| Formula | Symmetry | System | Method | Remark | Result |
|---|---|---|---|---|---|
| the reaction Ir(C2H4)2(acac)* + H* → Ir(C2H4)2* + Hacac* on Ir(211) precovered with 5.5 H per nm² | - | 1.82 nm² cell, Hacac: acetylacetone (enol), acac: acetylacetonate | harmonic transition-state theory on optB88-vdW//rev-vdW-DF2 | the same calculation in rev-vdW-DF2 missed its lab check on clean surfaces' barriers; the barrier may be too low, as DFT didn't follow the whole path; DFT didn't follow the whole path; may be too fast, as any rise to the separated fragments isn't counted | log10(kf/s⁻¹) at 200 °C, per site at unit coverages 5.3; log10(kf/s⁻¹) at 300 °C, per site at unit coverages 6.8; log10(kf/s⁻¹) at 400 °C, per site at unit coverages 7.8 |
| GaSb | F-43m | interstitial Cu at the Sb core of the 90° Shockley partial, Burgers vector 1/6⟨112⟩, line along ⟨110⟩, glide plane (111), core structure: glide set, with the double-period reconstruction, one defect per 17.3 Å of line | r2SCAN | - | nearest-neighbor distance of Cu at the dislocation core, charge state -3 2.32 Å; Löwdin Q(Cu), core site, charge state -3 0.70 e; distance r from the core center, most stable site, charge state -3 2.8 Å; percentage excess in Voronoi volume, in the pristine core, at its preferred site in charge state -3 3.8 % |
| wurtzite GaN | P63mc | Li on Ga's site next to Sc on Ga's site, net spin 1 μB at charge -1 and 0 μB at charge -2 | HISS | this method missed its lab check | (-2/-1) level relative to the valence band maximum 1.55 eV; (-2/-1) level's depth below the conduction band minimum 2.51 eV |
| W | #223 | interstitial S, p(S2) = 1 bar, compound formation neglected | PBEsol on rescaled r²SCAN geometries | not checked against measurements | log₁₀ ceq (dissolved S atoms per host atom, T = 100 °C) -43.4; log₁₀ ceq (dissolved S atoms per host atom, T = 400 °C) -26.5; log₁₀ ceq (dissolved S atoms per host atom, T = 800 °C) -18.6 |
| hydroxylated anatase TiO2 (001) facet with 4.7 singly coordinated OH groups per nm² | - | O atom (in C2H3O2; bonded to C, and to Ti of the surface) of the adsorbed product of the step OH* + AcOH → OAc* + H2O, surface coverage 0.78 nm⁻² | r²SCAN ΔSCF on r²SCAN+rVV10 geometries | the real surface's full reconstruction is left out; the product may have lower forms | EB(O 1s) (adsorbate-free surface E_vac = 0, calibrated to one experimental line) 537.40 eV; ΔEB(O 1s) relative to the substrate line 1.75 eV; O 1s XPS shift due to initial-state effects, measured from the substrate's own peak 0.54 eV; final-state (screening) contribution to the O 1s binding energy shift from the substrate line 1.21 eV |
| NaCl-type AlN with 25% Be and 25% Ti substitution on the cation sublattice | - | unstressed, disorder represented by a single Al24Be12Ti12N48 quasirandom cell | r²SCAN+rVV10 | - | effective coordination number of nitrogen 4.8; mean bond length at N sites 1.957 Å |
| oxygen-transfer redox reaction RhH(PF3)3(g) + N2O(g) → RhH(O)(PF3)3(g) + N2(g) | - | - | r²SCAN-D4//ωB97X-D3(BJ) | the same calculation in ωB97M-V missed its lab check on activation energies; a far lower saddle may exist | TS enthalpy at 298 K vs. separated reactants (triplet path, step 1 of 2) 167.9 kJ/mol |
| SiO2 on the polar faces of GaN | - | Ga dangling bond (backed by three N) with added Cl (charge 0; 0.1 Å into the amorphous SiO2 from the interface at the Ga face (0001) of GaN; nearest its centre are Cl at 1.2 Å, Ga at 1.2 Å and N at 2.1 Å) in a stack | PBEsol on HSE06 geometries | atoms' shifts narrowly missed their lab check; one small model of the interface | initial-state N 1s BE with the defect minus that without it, for one atom 3.0 Å from the defect center 0.56 eV; initial-state O 1s BE with the defect minus that without it, for one atom 3.0 Å from the defect center 0.21 eV; initial-state O 1s BE with the defect minus that without it, for one atom 3.1 Å from the defect center 0.31 eV; initial-state N 1s BE with the defect minus that without it, for one atom 3.1 Å from the defect center -0.19 eV; initial-state Ga 2p BE with the defect minus that without it, for one atom 3.2 Å from the defect center -0.64 eV; initial-state Si 2p BE with the defect minus that without it, for one atom 3.5 Å from the defect center 0.20 eV |
| sapphire (Al2O3) | - | Al-site La paired with Al-site C, lowest-energy structure taken separately for each charge | HSE06 | the supercell may bias an open shell's anisotropy; its two charges lie on unlike sites or axes; not checked against measurements | ε(+1/0) − E_VBM at ΔV/V = -1.5% (hydrostatic) 4.516 eV; ε(+1/0) − E_VBM at ΔV/V = +1.5% (hydrostatic) 4.521 eV; defect level E(+1/0) − Ev, (001) biaxial strain of -2% 4.883 eV; defect level E(+1/0) − Ev, (001) biaxial strain of +2% 3.960 eV; CTL (+1/0) from the valence band edge at -1% strain, [100] uniaxial loading, most favourable orientation 4.543 eV; CTL (+1/0) from the valence band edge at +1% strain, [100] uniaxial loading, most favourable orientation 4.348 eV |
| an N vacancy near the interface of Al2O3 on GaN(0001) | - | 0.9 Å into the GaN from interface 2, the N face, (000-1), of GaN against Al2O3 | TASK | one site in one model; one charge is only metastable; the same calculation in HSE06 missed its lab check | E(+2/+1) − EV, with EV of GaN -0.20 eV; E(+1/0) − EV, with EV of GaN 3.42 eV; E(0/-1) − EV, with EV of GaN 3.54 eV |
| Zn-Si co-doped wurtzite AlN with 16.7% Zn and 16.7% Si on the cation sites | - | biaxially strained (-1%) (0001) film, single Al32Zn8Si8N48 SQS, coherent polarization reversal through the layered hexagonal phase | HSE06 on r²SCAN+rVV10 geometries | not checked against measurements | polarization switching barrier 573.3 meV per formula unit |
| wurtzite AlN | - | Al-site Zn paired with Al-site Mg, charge 0, spin 1, about Cs symmetry, nucleus: N with 3 Al at 1.92 to 1.93 Å and 1 Zn at 2.13 Å, 3.36 Å from the atom with the most spin | HSE06 | - | nitrogen-14 hyperfine interaction tensor eigenvalue closest to zero -6.02 MHz; ¹⁴N A-tensor eigenvalue of intermediate magnitude -6.53 MHz; ¹⁴N hyperfine A-tensor eigenvalue with the largest absolute value 35.2 MHz; core contribution to A_iso(¹⁴N) -14.1 MHz |
| amorphous In-Ga mixed oxide with a molar In-to-Ga ratio of 1:1 | - | O atom (neighbours Ga at 1.90 Å (which has 3 O), In at 2.16 Å (6 O), In at 2.20 Å (5 O); 4.43 Å from the defect) at an O vacancy holding one H (charge 0; as H on metal; the missing O was bonded to 1 In and 2 Ga; nearest metals Ga at 1.8 Å, In at 2.1 Å, Ga at 2.8 Å, In at 3.5 Å and Ga at 3.7 Å) | HSE06 on r²SCAN geometries | a learned potential made the glass; it may ionize in a larger cell; this form is never the stable one in HSE06 | s-projected atomic spin population (PAW sphere) 0.008 electrons; α minus β p-electron population in the atom's PAW sphere 0.057 electrons |
| gas-phase reaction Ga(C2H5)(OH)2 + H2O → Ga(OH)3 + C2H6 | - | - | transition-state theory with Eckart tunneling on PBE0-D3(BJ)//ωB97X-D3(BJ) | the same calculation in ωB97M-V missed its lab check on rates | log10 rate constant (cm3 molecule-1 s-1, 100 °C, high-P limit) -21.9; log10 rate constant (cm3 molecule-1 s-1, 200 °C, high-P limit) -20.2; log10 rate constant (cm3 molecule-1 s-1, 300 °C, high-P limit) -19.0; log10 rate constant (cm3 molecule-1 s-1, 400 °C, high-P limit) -18.1 |
| rutile O2Sn | #136 | O-site Se, 1×10²⁰ cm⁻³ neutral defects, Se displaced from the lattice site after relaxation | r²SCAN + T-matrix and Boltzmann transport | this method missed its lab check | mean rate of pure mass-difference scattering of phonons by defects at 1.5 THz 0.26 ns⁻¹; mean rate of pure mass-difference scattering of phonons by defects at 2 THz 0.99 ns⁻¹; mean rate of pure mass-difference scattering of phonons by defects at 3 THz 24 ns⁻¹; mean rate of pure mass-difference scattering of phonons by defects at 4 THz 15 ns⁻¹; mean rate of pure mass-difference scattering of phonons by defects at 6 THz 24 ns⁻¹; mean rate of pure mass-difference scattering of phonons by defects at 8 THz 27 ns⁻¹ |
| bare (111)-oriented aluminum surface | - | F atom (in F4W; bonded to W) of the adsorbed product of the step WF5* → WF4* + F* (earlier: WF6 dissociates at its bond to F), surface coverage 0.91 nm⁻² | PBEsol ΔSCF on r²SCAN+rVV10 geometries | its lab check passed, but had no case like this; not fully relaxed in its magnetic state; may be in another magnetic state; the product may have lower forms | F 1s BE (vs. EF, one-point calibration to experiment) 684.54 eV |
| CSi | #186 | Sn substituting for Si at the C-core vacancy-type Frank partial dislocation, 4H polytype, b = 1/4[0001], ξ along ⟨11-20⟩, faulted (0001) plane, lowest-energy core among those searched, 12.3 Å line length per defect | HSE06 on r²SCAN geometries | the same calculation in r2SCAN missed its lab check in Si | dislocation binding energy for a Fermi level 0.74 eV above the valence band maximum, positive if attractive 1.97 eV; dislocation binding energy for a Fermi level 2.27 eV above the valence band maximum, positive if attractive 1.41 eV |
| atomic Cl adlayer on Al-terminated NiAl(100) | - | lateral cell area: 1.0 nm² | r²SCAN+rVV10//rev-vdW-DF2 | not checked against measurements | average formation energy per adsorbate at a coverage of 1.0 nm⁻², relative to gas-phase Cl2 -3.14 eV; average formation energy per adsorbate at a coverage of 3.0 nm⁻², relative to gas-phase Cl2 -3.13 eV; average formation energy per adsorbate at a coverage of 5.0 nm⁻², relative to gas-phase Cl2 -3.09 eV; average formation energy per adsorbate at a coverage of 7.0 nm⁻², relative to gas-phase Cl2 -3.05 eV; average formation energy per adsorbate at a coverage of 8.0 nm⁻², relative to gas-phase Cl2 -3.01 eV; average formation energy per adsorbate at a coverage of 9.0 nm⁻², relative to gas-phase Cl2 -2.97 eV |
| a 4-atom Re cluster on bare WC(0001), ending in W | - | lowest flat-lying form | r²SCAN+rVV10 | - | shortest Re-Re bond length in the cluster 2.38 Å; nearest-neighbour distance to surface W 2.46 Å; overall charge state of the cluster from Bader charge analysis -1.40 e; sum of the Hirshfeld spin moments of the cluster atoms 0.0 μ_B; adhesion energy from a single-point free-cluster reference at the supported geometry (positive if bound) 16.10 eV |
| Si2Zr | #63 | bound O–vacancy pair, with the vacancy on the Zr site, | r2SCAN | not checked against measurements | log10 of the vacancy-to-host-atom ratio at which half of the oxygen is trapped at 100 °C -9.9; log10 of the vacancy-to-host-atom ratio at which half of the oxygen is trapped at 400 °C -5.8; log10 of the vacancy-to-host-atom ratio at which half of the oxygen is trapped at 800 °C -4.0 |
| the gas-phase protolysis WBr5 + CH3SH → W(CH3S)Br4 + HBr | - | - | PBE0-D3(BJ)//ωB97X-D3(BJ) | the same calculation in ωB97M-V missed its lab check on transition metals' reaction enthalpies; strong spin-orbit coupling is left out | enthalpy of reaction at 298 K -28.0 kJ/mol |
| amorphous indium gallium zinc oxide with an atomic ratio of In:Ga:Zn = 5:1:3 | - | Zn atom (bonded to 4 O; 3.65 Å from the defect) at an O vacancy (charge +2; the missing O was bonded to 1 In, 1 Ga and 1 Zn; nearest metals Ga at 1.8 Å, Zn at 2.1 Å, In at 2.4 Å, Zn at 3.3 Å and In at 3.4 Å) | r2SCAN | not checked against measurements; a learned potential made the glass; without the cell's charged background, about 0.2 eV higher per unit of positive charge; with the core hole its sign may differ | Zn 1s binding energy shift in the initial-state approximation, relative to the Zn mean in the pristine film 0.57 eV; Zn 1s binding energy shift without final-state effects, relative to the same atom in the absence of the defect 0.19 eV |
| amorphous Ga-Zn mixed oxide with a molar Ga-to-Zn ratio of 1:1 | - | O atom (bonded to 2 Ga and 1 Zn at 1.83 to 1.91 Å), defect-free quenched configuration #8 | HSE06 on r²SCAN geometries | such values missed their lab check; a learned potential made the glass | electric quadrupole coupling constant C_Q of the O-17 nucleus 4.58 MHz |
| HfO4Si | #141 | Hf-site La paired with Si-site Al, charge -1, spin 1/2, about C1 symmetry, nucleus: Al with 4 O at 1.69 to 1.75 Å, part of the defect, 1.75 Å from the atom with the most spin | PBEsol on HSE06 geometries | the isotropic part lacks core polarization | ²⁷Al Fermi contact coupling A_iso -21.2 MHz; ²⁷Al dipolar hyperfine coupling b (A∥ = a_iso + 2b) 0.76 MHz |
| initially bare amorphous HfO2, then modified (added HF: 15.1 per nm²) | - | recoil ejection of HfF3 from the surface, kick along the outward normal to the group HfF3 as a whole, which has 3 Hf-F bonds to the surface and whose Hf lies 1.54 Å below the highest atom, 1.19 nm² cell at 0 K, one trajectory after a recoil of 14.88 eV | r²SCAN molecular dynamics | may be off, as the trajectory didn't conserve energy well; a learned potential made the glass | ΔE_pot(t = 131.8 fs) 5.59 eV; ΔE_pot(t = 154.3 fs) 5.66 eV; ΔE_pot(t = 178.3 fs) 6.31 eV; ΔE_pot(t = 200.8 fs) 6.71 eV |
| Mn in place of Al at the NiAl(110) / 3C-SiC(111) (Si-terminated) coincidence interface | - | interfacial solute density of one atom per 1.16 nm², 10:14 surface cells in coincidence at 10.9°, SiC side strained by 1.4% and -0.6% | PBEsol | not checked against measurements; an idealized interface, with no sites tried inside the SiC | energy of the solute at its most stable segregation site minus that on a substitutional site in bulk NiAl -0.14 eV |
| the reaction SiH3SiH2SiH2* → SiH2SiH2* + SiH3* on Si-terminated HfSi(210) (axes b < c < a) | - | - | harmonic transition-state theory on optB88-vdW//rev-vdW-DF2 | the same calculation in rev-vdW-DF2 missed its lab check on barriers; no saddle was found on the path | log₁₀(k_−1/s⁻¹), reverse step, per site with θ = 1 for each reacting adsorbate, T = 300 °C 7.1 |
| ZrO2(001) (monoclinic, clean surface) | - | etch step *ZrF3 + HF(g) → *ZrF3-F + H (on 1 F) (HF splitting its H-F bond; once the site has reacted with 3 HF), 1.07 nm² slab model | r²SCAN+rVV10 | the surface is metastable, as it has a lower form | highest occupied level of the slab relative to the vacuum level before reaction -7.24 eV; vacuum-referenced lowest unoccupied eigenvalue of the slab prior to the step -3.25 eV; Δμz per cell (TS − initial surface, z pointing out of the surface) 0.06 e Å |
| Pt(CH3)2(CO)2 + NH3 + H2 thermal ALD of Pt on an Pt(111) substrate, reactants dosed in the order listed | - | doses: 10 Pa for 2 s then 100 Pa for 10 s then 100 Pa for 10 s, with 5 s purges | a mean-field microkinetic model on optB88-vdW//rev-vdW-DF2 (worse than guessing on published processes) | this model missed its lab check; the model has no sink for the precursor's carbon, so any that stays limits growth; saturation is unsure, as dense layers rebuild the surface | ALD window lower temperature limit, 50–400 °C scan 225 °C |
| amorphous GeO2 | - | one triplet O2 molecule, at one cell's lowest site, centred 2.76 Å from the nearest atom of the undisturbed glass, closest contact O to O 2.87 Å, at rest | r²SCAN+rVV10 | a learned potential made the glass; the search can miss sites where the gas takes an electron or reacts | net molecular charge (Bader) -0.01 e; proportion of the isolated molecule's spin that remains localised on it 0.99; separation of the bonded atoms in the molecule 1.223 Å; displacement of the most displaced atom of the amorphous host 0.14 Å; energy cost of deforming the glass 0.01 eV |
| bare β-Ga2O3(010) | - | ligand transfer O* + CCl4 → O-CCl3* + Cl*, which hands Cl to a top Ga atom (originally bonded to 3 O), 1.37 nm² cell | r²SCAN+rVV10 | not checked against measurements; includes a rearrangement of the surface; its electronic state is in doubt; the path was followed in a higher electronic state; the surface is metastable, as it has a lower form | reverse activation barrier, Ea,rev 2.50 eV |
| diamond C(111):H surface (one H per top-layer C) | - | band of the C-H stretch of CH3 bonded to N (3 modes per cell) at the reacting site after the step C-H* + Hf(NMe2)4 → C-Hf(NMe2)3* + HNMe2, A_cell = 0.9 nm² | PBEsol | the product may have lower forms | d_avg of the bonds involved in the stretching mode 1.102 Å |